Calculated properties

According to HSE06, orthorhombic YGa in Cmcm (remark: without LO-TO splitting) has a highest phonon wavenumber at q = 0 (without LO–TO splitting) of 208 cm⁻¹.

According to r²SCAN, rhombohedral BaSbO3 in R-3 ((11-20) plane strained biaxially by -1.5%) has a strain energy per atom of 4.517 meV per atom and an average in-plane stress (tensile positive) of -3.358 GPa.

According to r2SCAN+D3(BJ), Ca3As2P in P-62m (+1.5% uniaxial strain along [0001], other dimensions held) (remark: doubtful: the gap is so narrow that the bands may be crossed or inverted) has a calculated smallest valence-to-conduction band gap at the same k-point of 1.209 eV.

According to optPBE-vdW, orthorhombic Ta2NiSi2 in Immm has a ΔE_f of -0.56 eV per atom.